compound & case & functional & remark & result \\
\hline
Mo((CH3)3CN)2Cl2* → Mo((CH3)3CN)2Cl* + Cl* over Mo(110) at 11.4 preadsorbed Si per nm² & surface cell area 1.75 nm² & harmonic transition-state theory on RPBE//rev-vdW-DF2 & the surface itself rearranges; an adsorbed state may be short-lived; may be too fast, as any rise to the separated fragments isn't counted; the reactant is unbound in this method, so this means little & base-10 logarithm of the forward reaction rate constant in s⁻¹ at 200 °C 10.6; base-10 logarithm of the forward reaction rate constant in s⁻¹ at 300 °C 11.0; base-10 logarithm of the forward reaction rate constant in s⁻¹ at 400 °C 11.3 \\
silver solute at the Σ3[1-10](111) symmetrical tilt grain boundary in body-centered cubic tungsten & solute coverage of one atom per 0.70 nm² & GGA-PBEsol & only its sign in r2SCAN was checked against measurements & change in ideal work of separation per segregant atom, Rice-Wang thermodynamic model, segregant remaining at its as-fractured site (negative if embrittling) -1.21 eV \\